Computed values

| crystal | case | method | remark | result |
|---|---|---|---|---|
| SiH2I2* → SiH2I* + I* on O-precovered, Si-terminated tetragonal MoSi2(112) (12.1 O/nm²) | 1.24 nm² cell | harmonic transition-state theory on r²SCAN+rVV10//rev-vdW-DF2 | the same calculation in rev-vdW-DF2 missed its lab check on clean surfaces' barriers; the layer has a lower arrangement that the search missed; the barrier may be too high, as the path starts above the reactants' lowest state; the surface itself rearranges; the layer rearranges into a higher form than its reference, and a lower one may exist; may include a further rebuilding of the surface | log10(s_r) at 300 °C, with s_r the reactive sticking coefficient without blocking by the layer -28.0 |
| O2(ads) → 2 O(ads) on Cp-covered Rh(111) (1.3 Cp nm⁻²) | 1.57 nm² cell | harmonic transition-state theory on RPBE//rev-vdW-DF2 | any barrier to entering the layer is left out | log10(s_r) at 300 °C, with s_r the reactive sticking coefficient without blocking by the layer 0.0 |
| reaction Ru(C6H6)(chd)* → Ru(cyclo[CCHCHCHCHCH])(chd)* + H* on Ru(0001) precovered with 3.8 CO per nm² | 1.59 nm² cell, chd: 1,3-cyclohexadiene | harmonic transition-state theory on r²SCAN+rVV10//rev-vdW-DF2 | the same calculation in rev-vdW-DF2 missed its lab check on clean surfaces' barriers; any barrier to entering the layer is left out | log10(s_r) at 300 °C, with s_r the reactive sticking coefficient without blocking by the layer 0.0 |
| CO2* → CO* + O* on the Si-terminated TaSi2(10-12) surface | - | harmonic transition-state theory on optB88-vdW//rev-vdW-DF2 | the same calculation in rev-vdW-DF2 missed its lab check on barriers | log10 γ at 300 °C, γ = reaction probability per gas-surface collision -0.3 |
| loss of one Cl atom from adsorbed MoO2Cl2 to the Mo(321) surface, leaving MoO2Cl* and Cl*, at an oxygen precoverage of 10.8 atoms per nm² | 1.11 nm² cell | harmonic transition-state theory on optB88-vdW//rev-vdW-DF2 | the same calculation in rev-vdW-DF2 missed its lab check on clean surfaces' barriers; the layer rearranges into a higher form than its reference, and a lower one may exist; may be too fast, as any rise to the separated fragments isn't counted; further bonds break past the saddle | log10(s_r) at 300 °C, with s_r the reactive sticking coefficient without blocking by the layer 0.0 |
| dissociation of TiCl4* into TiCl3* and Cl* on the Si-terminated C54 TiSi2(111) surface precovered with 17.6 Ti atoms/nm² | 1.36 nm² cell | harmonic transition-state theory on RPBE//rev-vdW-DF2 | the program warned about an electronic state; may be too fast, as any rise to the separated fragments isn't counted | log10 γ at 300 °C, γ = reaction probability per gas-surface collision 0.0 |
| H2* → 2 H* on acac-precovered Ir(111) (3.1 acac/nm²) | 1.61 nm² cell, acac: acetylacetonate | harmonic transition-state theory on rev-vdW-DF2 | this method missed its lab check on clean surfaces' barriers; the layer has a lower arrangement that the search missed; the search may have missed a lower arrangement of the layer; no saddle, as the path falls straight to the products | log10(s_r) at 300 °C, with s_r the reactive sticking coefficient without blocking by the layer -1.1 |
| surface reaction Al(CH3)2Cl(a) → Al(CH3)Cl(a) + CH3(a) on Al-terminated θ-CuAl2(001) in the presence of preadsorbed Cu (21.9 atoms nm⁻²) | 1.46 nm² cell | harmonic transition-state theory on RPBE//rev-vdW-DF2 | the layer has a lower arrangement that the search missed; the barrier may be too high, as the path starts above the reactants' lowest state; the surface itself rearranges; counts from the reactant's rearranged layer; the top may be too high, as its layer is in a higher form than the reactant's; the layer is metastable; may be too fast, as any rise to the separated fragments isn't counted | log10 γ at 300 °C, γ = reaction probability per gas-surface collision -9.5 |
| the reaction SiClI3* → SiI3* + Cl* on Si-terminated PtSi(011) (axes b < a < c) | - | harmonic transition-state theory on optB88-vdW//rev-vdW-DF2 | the same calculation in rev-vdW-DF2 missed its lab check on barriers; the path may rise further; it probably has a faster way to split; only an estimate, as no saddle converged | log10 γ at 300 °C, γ = reaction probability per gas-surface collision 0.0 |
| dissociation of Al(CH3)3* into Al(CH3)2* and CH3* on the Al/Sc-terminated Al3Sc(111) surface precovered with 10.3 Sc atoms per nm² | 1.16 nm² cell | harmonic transition-state theory on optB88-vdW//rev-vdW-DF2 | the same calculation in rev-vdW-DF2 missed its lab check on clean surfaces' barriers; the barrier may be too high, as the path starts above the reactants' lowest state; may be too fast, as any rise to the separated fragments isn't counted | log10 γ at 300 °C, γ = reaction probability per gas-surface collision 0.0 |
| Co(CO)4(a) → Co(CO)3(a) + CO(a) on the cobalt (0001) surface | - | harmonic transition-state theory on r²SCAN+rVV10//rev-vdW-DF2 | the same calculation in rev-vdW-DF2 missed its lab check on barriers; it probably has a faster way to split; further bonds break past the saddle | log10 γ at 300 °C, γ = reaction probability per gas-surface collision 0.0 |
| breakdown of AlH2(CH2CHCH2) already adsorbed on Al/Ir-terminated IrAl(110) into AlH2* and CH2CHCH2* | - | harmonic transition-state theory on rev-vdW-DF2 | this method missed its lab check on barriers; the barrier may be far too high, as the path may not begin at the reactant's lowest pose; an earlier saddle may be higher | log10 γ at 300 °C, γ = reaction probability per gas-surface collision 0.0 |
| reaction NiCp2* → Ni(cyclo[CCHCHCHCH])(Cp)* + H* on Ni/Si-terminated NiSi(111) precovered with 1.3 (Cp) per nm² | 1.54 nm² cell | harmonic transition-state theory on r²SCAN+rVV10//rev-vdW-DF2 | the same calculation in rev-vdW-DF2 missed its lab check on clean surfaces' barriers; any barrier to entering the layer is left out; may be too fast, as any rise to the separated fragments isn't counted | log10(s_r) at 300 °C, with s_r the reactive sticking coefficient without blocking by the layer 0.0 |